First-principles data

We ran a dielectric-dependent hybrid + SOC on β-Ga2O3/β-Al0.25In0.25Ga1.5O3 on β-Ga2O3(010) (remark: this method failed a lab check: barrier for holes) and found that its valence-band edge of β-Ga2O3 above that of β-Al0.25In0.25Ga1.5O3 is -0.0284 eV. When rutile-type tin dioxide (110) with an antimony(0001) overlayer is calculated with r²SCAN+rVV10 (remark: this method failed a lab check: a work of adhesion's change between two substrates), the work of separation is 0.630 J/m2, the work of adhesion W_ad (at most 2γ_metal) is 0.601 J/m2 and the equilibrium contact angle is 0 deg.